Computed values

crystal & case & theory & remark & initial-state chemical shift of the O 1s binding energy from its mean in the defect-free film [eV] & defect-induced initial-state shift in the O 1s binding energy of the same atom [eV] \\
\hline
amorphous InGaZnO$_{4}$ generated with a cooling rate of 3 K/ps & O atom (bonded to 1 In, 1 Ga and 1 Zn; 2.37 Å from the defect) at interstitial H (charge +1; as a hydroxyl; nearest metals Zn at 2.5 Å, Zn at 2.6 Å, In at 2.7 Å, Zn at 2.9 Å and Zn at 3.0 Å) & r2SCAN & not checked against measurements; a learned potential made the glass; without the cell's charged background, about 0.2 eV higher per unit of positive charge; with the core hole its sign may differ & 0.07 & 0.11 \\
amorphous In-Zn oxide (In:Zn = 2:1) & O atom (bonded to 3 In; 3.47 Å from the defect) at interstitial H (charge -1; as H on metal; nearest metals In at 1.9 Å, In at 1.9 Å, In at 3.0 Å, In at 3.1 Å and In at 3.4 Å) & r2SCAN & not checked against measurements; a learned potential made the glass; the structure isn't a minimum in HSE06; usually not the lowest form at this charge; without the cell's charged background, about 0.2 eV higher per unit of positive charge; with the core hole its sign may differ & -0.10 & 0.04 \\
In$_{2}$O$_{3}$ in the amorphous phase & O atom (neighbours In at 2.12 Å (which has 4 O), In at 2.16 Å (5 O), In at 2.19 Å (5 O), In at 2.55 Å (5 O); 2.62 Å from the defect) at interstitial H (charge -1; as H on metal; nearest metals In at 1.8 Å, In at 2.0 Å, In at 2.8 Å, In at 3.2 Å and In at 3.3 Å) & r2SCAN & not checked against measurements; a learned potential made the glass; usually not the lowest form at this charge; without the cell's charged background, about 0.2 eV higher per unit of positive charge; with the core hole its sign may differ & -0.11 & -0.56 \\
amorphous Ga-Zn-O with Ga:Zn = 2:1 & O atom (of a hydroxyl; neighbours Ga at 2.10 Å (which has 5 O), Ga at 2.10 Å (3 O), Ga at 2.13 Å (5 O); H at 1.010 Å; 1.01 Å from the defect) at interstitial H (charge -1; as a hydroxyl; nearest metals Ga at 2.4 Å, Ga at 2.4 Å, Ga at 2.5 Å, Ga at 2.5 Å and Ga at 2.6 Å) & r2SCAN & not checked against measurements; a learned potential made the glass; metals trap two of the electrons, and in HSE06 such forms are almost never as stable as charge +1; without the cell's charged background, about 0.2 eV higher per unit of positive charge; with the core hole its sign may differ & 1.25 & 0.98 \\
amorphous indium gallium zinc oxide with an atomic ratio of In:Ga:Zn = 2:1:1 & O atom (bonded to 1 In, 1 Ga and 1 Zn; 2.96 Å from the defect) at an O vacancy (charge 0; the missing O was bonded to 1 In, 1 Ga and 1 Zn; nearest metals Zn at 1.5 Å, Ga at 1.7 Å, In at 2.1 Å, Ga at 2.9 Å and Zn at 3.5 Å) & r2SCAN & not checked against measurements; a learned potential made the glass; with the core hole its sign may differ & -0.17 & 0.04 \\
amorphous indium gallium zinc oxide with an atomic ratio of In:Ga:Zn = 1:3:6 & O atom (neighbours Zn at 1.85 Å (which has 3 O), Zn at 1.90 Å (4 O), Zn at 1.94 Å (4 O); 2.64 Å from the defect) at an O vacancy holding one H (charge +1; as H on metal; the missing O was bonded to 1 In, 1 Ga and 1 Zn; nearest metals Ga at 2.0 Å, Zn at 2.3 Å, In at 2.7 Å, Zn at 3.3 Å and Zn at 3.5 Å) & r2SCAN & not checked against measurements; a learned potential made the glass; includes a lasting rearrangement of the glass; without the cell's charged background, about 0.2 eV higher per unit of positive charge; with the core hole its sign may differ & -0.02 & 0.66 \\
amorphous In-Ga-O with In:Ga = 3:1 & O atom (bonded to 2 In and 1 Ga; 2.89 Å from the defect) at an O vacancy holding two H (charge +2; as one H on metal and a hydroxyl; the missing O was bonded to 1 In and 2 Ga; nearest metals In at 1.8 Å, Ga at 1.8 Å, Ga at 2.7 Å, Ga at 2.9 Å and Ga at 3.5 Å) & r2SCAN & not checked against measurements; a learned potential made the glass; without the cell's charged background, about 0.2 eV higher per unit of positive charge; with the core hole its sign may differ & -0.20 & 0.07 \\
amorphous In-Zn-O with In:Zn = 1:1 & O atom (bonded to 3 Zn; to 4 Zn without the defect; 1.45 Å from the defect) at interstitial H (charge +1; as a hydroxyl; nearest metals Zn at 2.4 Å, In at 2.5 Å, Zn at 2.6 Å, In at 2.7 Å and Zn at 2.7 Å) & r2SCAN & not checked against measurements; a learned potential made the glass; includes a lasting rearrangement of the glass; without the cell's charged background, about 0.2 eV higher per unit of positive charge; with the core hole its sign may differ & -0.43 & -0.18 \\
amorphous indium gallium zinc oxide with an atomic ratio of In:Ga:Zn = 1:3:2 & O atom (bonded to 1 In and 2 Ga; 2.88 Å from the defect) at an O vacancy (charge +2; the missing O was bonded to 1 In, 1 Ga and 1 Zn; nearest metals Zn at 1.7 Å, Ga at 2.0 Å, In at 2.3 Å, Ga at 2.6 Å and Ga at 2.8 Å) & r2SCAN & not checked against measurements; a learned potential made the glass; without the cell's charged background, about 0.2 eV higher per unit of positive charge; with the core hole its sign may differ & -0.23 & 0.31 \\
amorphous In-Ga-O with In:Ga = 1:1 & O atom (bonded to 3 In and 1 Ga; 3.51 Å from the defect) at an O vacancy holding one H (charge -1; as H on metal; the missing O was bonded to 3 In and 1 Ga; nearest metals Ga at 1.7 Å, In at 1.8 Å, In at 2.5 Å, Ga at 3.6 Å and Ga at 3.7 Å) & r2SCAN & not checked against measurements; a learned potential made the glass; metals trap two of the electrons, and in HSE06 such forms are almost never as stable as charge +1; without the cell's charged background, about 0.2 eV higher per unit of positive charge; with the core hole its sign may differ & -0.04 & -0.19 \\
amorphous indium gallium zinc oxide with an atomic ratio of In:Ga:Zn = 3:1:2 & O atom (neighbours Ga at 1.84 Å (which has 4 O), Ga at 1.87 Å (4 O), Ga at 2.04 Å (5 O); H at 2.11 Å; 2.11 Å from the defect) at interstitial H (charge -1; as H on metal; nearest metals In at 1.7 Å, Ga at 1.9 Å, Zn at 2.9 Å, Ga at 3.0 Å and Ga at 3.2 Å) & r2SCAN & not checked against measurements; a learned potential made the glass; usually not the lowest form at this charge; without the cell's charged background, about 0.2 eV higher per unit of positive charge; with the core hole its sign may differ & -0.30 & -0.77 \\
amorphous indium gallium zinc oxide with an atomic ratio of In:Ga:Zn = 2:1:2 & O atom (bonded to 1 In, 1 Ga and 1 Zn; 3.66 Å from the defect) at an O vacancy (charge +2; the missing O was bonded to 2 In and 2 Zn; nearest metals In at 2.4 Å, Zn at 2.7 Å, In at 2.8 Å, Zn at 3.2 Å and In at 3.6 Å) & r2SCAN & not checked against measurements; a learned potential made the glass; includes a lasting rearrangement of the glass; without the cell's charged background, about 0.2 eV higher per unit of positive charge; with the core hole its sign may differ & -0.21 & -0.02 \\
amorphous indium gallium zinc oxide with an atomic ratio of In:Ga:Zn = 4:1:1 & O atom (bonded to 3 In and 1 Ga; 3.60 Å from the defect) at an O vacancy (charge +2; the missing O was bonded to 4 In; nearest metals In at 2.3 Å, In at 2.3 Å, In at 2.5 Å, In at 2.6 Å and Ga at 3.7 Å) & r2SCAN & not checked against measurements; a learned potential made the glass; without the cell's charged background, about 0.2 eV higher per unit of positive charge; with the core hole its sign may differ & 0.08 & 0.19 \\
amorphous In-Zn-O with In:Zn = 1:3 & O atom (bonded to 4 Zn; 3.54 Å from the defect) at an O vacancy (charge 0; the missing O was bonded to 1 In and 3 Zn; nearest metals Zn at 1.8 Å, Zn at 1.8 Å, Zn at 1.8 Å, In at 2.2 Å and Zn at 3.1 Å) & r2SCAN & not checked against measurements; a learned potential made the glass; includes a lasting rearrangement of the glass; with the core hole its sign may differ & 0.46 & 0.35 \\
amorphous In-Ga-Zn oxide (In:Ga:Zn = 10:1:1) & O atom (bonded to 3 In; 2.68 Å from the defect) at an O vacancy holding two H (charge +2; as one H on metal and a hydroxyl; the missing O was bonded to 3 In and 1 Zn; nearest metals In at 1.9 Å, In at 2.3 Å, Zn at 2.6 Å, In at 2.8 Å and In at 3.4 Å) & r2SCAN & not checked against measurements; a learned potential made the glass; without the cell's charged background, about 0.2 eV higher per unit of positive charge; with the core hole its sign may differ & 0.04 & 0.48 \\
amorphous indium gallium zinc oxide with an atomic ratio of In:Ga:Zn = 1:2:1 & O atom (bonded to 1 In, 1 Ga and 1 Zn; to 1 In and 2 Ga without the defect; 3.03 Å from the defect) at interstitial H (charge -1; as H on metal; nearest metals Zn at 1.5 Å, Ga at 2.1 Å, In at 3.3 Å, Zn at 3.4 Å and Ga at 3.5 Å) & r2SCAN & not checked against measurements; a learned potential made the glass; usually not the lowest form at this charge; includes a lasting rearrangement of the glass; without the cell's charged background, about 0.2 eV higher per unit of positive charge; with the core hole its sign may differ & -0.32 & -0.14 \\